Calculated properties

When a Ga atom (bonded to 5 O; 3.55 Å from the defect) at an O vacancy holding one H (charge -1; as H on metal; the missing O was bonded to 3 Ga; nearest metals Ga at 1.4 Å, Ga at 1.9 Å, Ga at 2.0 Å, Ga at 3.2 Å and Ga at 3.5 Å) in amorphous InGaO_x (In/Ga = 1/5) is calculated with r2SCAN meta-GGA (remark: not checked against measurements; a learned potential made the glass; metals trap two of the electrons, and in HSE06 such forms are almost never as stable as charge +1; without the cell's charged background, about 0.2 eV higher per unit of positive charge; with the core hole its sign may differ), the initial-state Ga 1s binding energy relative to the average for gallium in the defect-free film is -0.20 eV and the Ga 1s binding energy shift without final-state effects, relative to the same atom in the absence of the defect is -0.20 eV.
We ran HSE06 hybrid DFT on Co at the Al position (CoAl) in w-AlN (charge -2, spin 1, about C1 symmetry, nucleus: Al with 4 N at 1.81 to 1.92 Å, 3.15 Å from the atom with the most spin) (remark: the isotropic part lacks core polarization) and found that its ²⁷Al isotropic hyperfine coupling constant is 3.57 MHz and its ²⁷Al dipolar hyperfine coupling b (A∥ = a_iso + 2b) is 0.65 MHz.
When interstitial F in TiB2 in P6/mmm (most stable site, F next to 1 B and 3 Ti, F taken from F2 gas) is calculated with PBEsol on rescaled r2SCAN geometries (remark: not checked against measurements), the solution energy without ZPE correction is 3.83 eV and the ΔE_sol (with r2SCAN ZPE correction) is 3.90 eV.
When an interstitial C defect in the near-interface region of an Al2O3/4H-SiC(0001) stack (Si-face (0001) 4H-SiC/a-Al2O3 interface 1, 1.1 Å into the Al2O3, 1 Al + 2 O bonds when charged +2, 3 Al + 1 O bonds when charged -2) is calculated with TASK (remark: one site in one model; includes a wider rearrangement of the stack; the same calculation in HSE06 missed its lab check), the thermodynamic transition level ε(+2/+1) relative to the 4H-SiC valence band maximum is 0.29 eV and the thermodynamic transition level ε(+1/0) relative to the 4H-SiC valence band maximum is 1.74 eV.
When Pmn21-HfO2 (polar orthorhombic) as a freestanding (011) slab 5 cation layers thick (indexing cell 3.4 Å × 5.1 Å × 3.8 Å, O-to-NH substitution density of 2 per 43 Å² per side) is calculated with r2SCAN+rVV10 (remark: the same calculation in HSE06 missed its lab check; it may have no barrier to the lower form; sensitive to the arrangement of H; only metastable; the k-mesh can miss a band edge), the ionization energy (IE) from the bulk VBM at the face with positive polarization charge is 5.69 eV and the ionisation potential from the bulk valence band maximum at the negatively polarised face is 7.86 eV.
We ran transition-state theory on r2SCAN+rVV10 on one In adatom at the A step of Zn(0001), the step with a square microfacet (remark: this method missed its lab check on barriers; only a scale, as the barrier is under 3 kT) and found that its hop frequency per pathway for crossing the descending step at 400 °C is 7.1e+10 s⁻¹.
When B at the Ga position (BGa) in α-Ga2O3 (1E20 defects/cm3 of charge +4, B relaxes away from the ideal site, no phonon scattering by carriers, direction-averaged) is calculated with HSE06 (partly with r2SCAN force constants) + T-matrix and Boltzmann transport (remark: the same calculation in r2SCAN missed its lab check on dopants that give free carriers; the defect's scattering is probably a little low; rough, as an atom is too loosely held to be harmonic), the phonon heat conductivity at a temperature of 200 K is 11.0 W/(m K), the phonon heat conductivity at a temperature of 400 K is 6.98 W/(m K) and the phonon heat conductivity at a temperature of 600 K is 5.25 W/(m K).
When the protolytic elimination of HCl from MoCl4 + CH3CH2OH to form Mo(CH3CH2O)Cl3 in the gas phase is calculated with ωB97M-V//ωB97X-D3(BJ) (remark: this method missed its lab check on transition metals' reaction enthalpies), the ΔH of reaction at 298 K is 4.4 kJ/mol, the ΔG of reaction at 100 °C and 1 bar is 6.0 kJ/mol, the ΔG of reaction at 200 °C and 1 bar is 7.0 kJ/mol, the ΔG of reaction at 300 °C and 1 bar is 8.0 kJ/mol and the ΔG of reaction at 400 °C and 1 bar is 8.9 kJ/mol.